Computed values

Within DFT-LDA, the N1 Ti3 Zn1(10-10) surface in P6$_{3}$/mmc, hexagonal (9.8 Å thick film) (remark: doubtful: it includes the strain energy of another functional's geometry) is found to have a surface energy per unit area of 2.27 J/m².

Within HSE06 hybrid DFT, the Al1 Co1 Nb1(010) surface in Pnma, orthorhombic (5.8 Å thick film) (remark: doubtful: it includes the strain energy of another functional's geometry) is found to have a surface energy per unit area of 2.29 J/m².

Within rev-vdW-DF2, the Al2 Mo2 Ti1(100) surface in P4/mbm, tetragonal (13.5 Å thick film) (remark: doubtful: it includes the strain energy of another functional's geometry) is found to have a surface energy per unit area of 2.79 J/m².

Within DFT-LDA, the Al2 Sc1 Si2(10-11) surface in P-3m1, trigonal (9.3 Å thick film) (remark: doubtful: it includes the strain energy of another functional's geometry) is found to have a surface energy per unit area of 0.99 J/m².

The (11-20) surface of PdTe in R3m (16.6 Å film) was studied in r²SCAN+rVV10 (remark: doubtful: it includes the strain energy of another functional's geometry), where its surface energy per unit area equals 0.66 J/m².

the Cd1 Hg1 Se5 Zn3(100) surface in Imm2, orthorhombic (4.1 Å thick film) was studied in r2SCAN meta-GGA (remark: doubtful: it includes the strain energy of another functional's geometry), where its surface energy per unit area equals 0.28 J/m².

The (11-20) surface of Cd3Hg2STe4 in R3m (4.5 Å film) was studied in DFT-LDA (remark: doubtful: it includes the strain energy of another functional's geometry), where its surface energy per unit area equals 0.25 J/m².

Within HSE03, the Au1 Co2 Zr2(100) surface in P4/mbm, tetragonal (6.9 Å thick film) (remark: doubtful: it includes the strain energy of another functional's geometry) is found to have a surface energy per unit area of 2.00 J/m².

The (110) surface of Mg4La2PtAg in Amm2 (7.8 Å film) was studied in SCAN+rVV10 (remark: doubtful: it includes the strain energy of another functional's geometry), where its surface energy per unit area equals 1.29 J/m².

Within r2SCAN meta-GGA, the (10-10) surface of UCoAl in P-62m (22.3 Å film) (remark: doubtful: it includes the strain energy of another functional's geometry) is found to have a surface energy per unit area of 1.81 J/m².

Within r2SCAN meta-GGA, the Ga3 Nb4 V1(100) surface in I4/mcm, tetragonal (10.1 Å thick film) is found to have a surface energy per unit area of 2.66 J/m².

Within HISS, the (10-11) surface of CuGaSn in R-3m (11.0 Å film) (remark: doubtful: it includes the strain energy of another functional's geometry) is found to have a surface energy per unit area of 0.81 J/m².

the Ga2 Mg4 Sr1(100) surface in Cmmm, orthorhombic (4.5 Å thick film) was studied in PET-OMAD-S (machine-learned potential), where its surface energy per unit area equals 0.76 J/m².

the La1 Zn4(100) surface in Cmcm, orthorhombic (9.4 Å thick film) was studied in r2SCAN meta-GGA, where its surface energy per unit area equals 1.12 J/m².

The (110) surface of MgTiAu4 in P4/mmm (4.8 Å film) was studied in r²SCAN+SOC (remark: doubtful: it includes the strain energy of another functional's geometry), where its surface energy per unit area equals 1.09 J/m².

the Al2 Au2 Y1(100) surface in I4/mmm, tetragonal (8.2 Å thick film) was studied in MACE-MPA-0 (machine-learned potential), where its surface energy per unit area equals 1.12 J/m².

the Nb3 Pt2 Ta3(10-10) surface in R32, rhombohedral (6.3 Å thick film) was studied in PET-OMAD-S (machine-learned potential), where its surface energy per unit area equals 2.68 J/m².

The (010) surface of Y3Ag2Si4 in C2/m (6.3 Å film) was studied in GGA-PBEsol, where its surface energy per unit area equals 1.43 J/m².

the Rh2 Sn3(11-20) surface in P6$_{3}$/mmc, hexagonal (4.2 Å thick film) was studied in GGA-PBEsol, where its surface energy per unit area equals 1.18 J/m².

Within GGA-PBEsol, the Cs2 Hg1 K2 Sb2(11-20) surface in R-3m, rhombohedral (12.2 Å thick film) is found to have a surface energy per unit area of 0.21 J/m².

the Ca1 Sr5 Zn4(110) surface in P4/mmm, tetragonal (10.9 Å thick film) was studied in r2SCAN meta-GGA, where its surface energy per unit area equals 0.56 J/m².

Within HSE06 hybrid DFT, the (10-10) surface of HfPd3Al2 in P-3m1 (7.7 Å film) (remark: doubtful: it includes the strain energy of another functional's geometry) is found to have a surface energy per unit area of 1.70 J/m².

Within HSE06 hybrid DFT, the Ge3 Nb1 Ti4(101) surface in I4/mcm, tetragonal (4.5 Å thick film) (remark: doubtful: it includes the strain energy of another functional's geometry) is found to have a surface energy per unit area of 1.91 J/m².

Within WC, the α-PbO2-type MgF$_{2}$(010) surface (5.6 Å thick film) (remark: doubtful: it includes the strain energy of another functional's geometry) is found to have a surface energy per unit area of 0.87 J/m².